Crystal  Space group  Theory  Result
C14H12N2O3  No. 9  r²SCAN+rVV10  hull distance 283 meV atom⁻¹; cohesive energy per atom 5.10 eV/atom; mass per unit volume 1.50 g/cc
Cm4Zr3TiO14  No. 166  DFT (r2SCAN)  number of electrons in occupied 6d states per curium atom 1.1; center of gravity of occupied Cm 6d states relative to the valence band edge Ev -3.58 eV; number of electrons in occupied 5f states per curium atom 7.1; center of gravity of occupied Cm 5f states relative to the valence band edge Ev -1.25 eV; number of electrons in occupied 4d states per Zr atom 1.7; normalized first moment of the occupied Zr 4d projected density of states about the VBM -3.96 eV